When interstitial Ag in ferroelectric LiNbO3 in R3c is calculated with DFT-r2SCAN (remark: the guest may have taken a host atom's site; this charge state isn't settled), the Bader charge on Ag for defect charge state q = +3 is 1.25 e.